{"compound": "SnAuSb", "space_group": "P3m1, No. 156", "method": "SevenNet-l3i5 (machine-learned potential)", "lowest zone-center optical phonon frequency (negative if imaginary) [1/cm]": 56.11}